Simulation summary

Crystal  Symmetry  Functional  Result
YScAl3Si2  Cm  DFT-r2SCAN  elastic modulus c11 200 GPa; elastic modulus c12 53.6 GPa; elastic modulus c13 35.4 GPa; elastic modulus c22 181 GPa; elastic modulus c23 66.9 GPa; elastic modulus c33 178 GPa
Pt3Si  Pnma  DFT-r2SCAN  elastic modulus c11 282 GPa; elastic modulus c12 201 GPa; elastic modulus c13 182 GPa; elastic modulus c22 316 GPa; elastic modulus c23 200 GPa; elastic modulus c33 247 GPa
monoclinic As4 Ca1 Sc1 Y2  P2/m, no. 10  DFT-r2SCAN  elastic modulus c44 55.7 GPa; elastic modulus c55 54.1 GPa; elastic modulus c66 39.9 GPa; elastic modulus c15 -19.5 GPa; elastic modulus c25 19.6 GPa; elastic modulus c35 -0.9 GPa
monoclinic S4 Sn1 Y2  C2/m, no. 12  r2SCAN+rVV10  elastic modulus c11 62.9 GPa; elastic modulus c12 34.5 GPa; elastic modulus c13 35.9 GPa; elastic modulus c22 106 GPa; elastic modulus c23 38.1 GPa; elastic modulus c33 106 GPa